## SnSiGeO6 [P1], neutral O vacancy (site 5 of 6), 27-atom cell, from the pure elements
PBEsol+D3(BJ) results
remark: doubtful: it includes the strain energy of another functional's geometry
E_form: 4.02 eV

## ScGa3O6 [Cm], neutral Ga vacancy (site 2 of 3), 30-atom cell, from the pure elements
PBEsol results
E_form: 8.86 eV

## rhombohedral GeP3 [R-3m], neutral Ge on the P site (GeP), 32-atom cell, Ge-rich
PET-MAD-S 1.6 (machine-learned potential) results
E_form: 0.42 eV

## orthorhombic Al2AsPO8 [P222], neutral O vacancy defect (VO) (next to 1 Al and 1 As), 24-atom cell, from the pure elements
PBE+D3(BJ) results
E_form: 0.20 eV

## orthorhombic Ga6PAs3Sb2 [Pmm2], neutral Ga vacancy defect (VGa) (site 3 of 6), 24-atom cell, from the pure elements
PBE+D3 results
remark: doubtful: it includes the strain energy of another functional's geometry
E_form: 3.32 eV

## ScAgGe [P31m], neutral Ag interstitial, 27-atom cell, from the pure elements
PBEsol results
E_form: 3.52 eV

## trigonal MgGeN2 [P3m1], neutral Ge on the Mg site (GeMg), under +1.6% of biaxial strain in the (0001) plane (on the ordered crystal's own axes), 36-atom cell, from the pure elements
MACE-MPA-0 (machine-learned potential) results
E_form: 1.01 eV

## orthorhombic ordered Hf0.5Ti0.5O2 [Pmc21], neutral O vacancy defect (VO) (next to 2 Ti), 24-atom cell, from the pure elements
SCAN results
remark: doubtful: it includes the strain energy of another functional's geometry
E_form: 6.25 eV

## monoclinic ordered Bi2Se1.5Te1.5 [Cm], neutral Te vacancy defect (VTe) (site 1 of 3), 30-atom cell, from the pure elements
PET-OMat-S+D3(BJ) (machine-learned potential) results
E_form: 1.73 eV

## orthorhombic ordered ZnSe0.25Te0.75 [Amm2], neutral Te on the Se site (TeSe), 32-atom cell, from the pure elements
r2SCAN results
E_form: 0.39 eV

## rhombohedral GaIn6P7 [R3m], neutral P vacancy defect (VP) (site 2 of 7), 42-atom cell, from the pure elements
AM05 results
remark: doubtful: it includes the strain energy of another functional's geometry
E_form: 2.35 eV

## rhombohedral ordered PbS0.5Se0.5 [R-3m], neutral interstitial S (S_i), 28-atom cell, from the pure elements
optB86b-vdW results
remark: doubtful: it includes the strain energy of another functional's geometry
E_form: 1.51 eV

## AsPTe3, neutral Te vacancy defect (VTe) (next to 3 P) in a sheet, 30-atom cell, from the pure elements
LDA results
E_form: 1.80 eV

## monoclinic IrPd2NiGe2 [P21/m], neutral Ni on the Ge site (NiGe) (next to 3 Ir, 1 Ni and 5 Pd), 24-atom cell, from the pure elements
PBE results
E_form: 2.07 eV

## cubic Na2Zn3Te4 [P-43m], neutral Na vacancy defect (VNa) (site 2 of 2), 36-atom cell, from the pure elements
LDA results
E_form: 1.55 eV

## trigonal TiMoS2Te2 [P3m1], neutral Ti on the Mo site (TiMo), 24-atom cell, from the pure elements
LDA results
remark: doubtful: it includes the strain energy of another functional's geometry
E_form: -1.17 eV

## Rh2O3(II)-type Al2O3, neutral O vacancy defect (VO) (site 2 of 2), 40-atom cell, O-rich
PBE results
E_form: 6.46 eV

## spinel MgGa2O4 [Fd-3m], neutral Ga vacancy defect (VGa), 28-atom cell, from the pure elements
SevenNet-l3i5+D3(BJ) (machine-learned potential) results
E_form: 9.15 eV

## YSc6InN8 [Cmmm], neutral N vacancy (next to 1 In, 4 Sc and 1 Y), 32-atom cell, from the pure elements
PBE results
E_form: 2.43 eV

## rhombohedral ordered Sc0.25In0.25Al0.5N [R3m], neutral N vacancy defect (VN) (next to 3 Al and 3 Sc), 32-atom cell, from the pure elements
PET-MAD-S 1.6 (machine-learned potential) results
E_form: 4.50 eV

## SiGe [Cm], neutral Ge vacancy (site 3 of 3), 32-atom cell, Ge-rich
PBEsol results
E_form: 3.15 eV

## anti-ReO3 Cu3N, neutral N vacancy defect (VN), 32-atom cell, N-rich
MACE-MPA-0+D3(BJ) (machine-learned potential) results
E_form: 0.46 eV

## tetragonal W2PtCuAl8 [P4/mmm], neutral Pt on the Al site (PtAl), 24-atom cell, from the pure elements
r2SCAN results
E_form: 1.02 eV

## ZrMoS4 [Pmma], neutral S-on-Mo antisite, 24-atom cell, from the pure elements
PBE+D3(BJ) results
E_form: 3.59 eV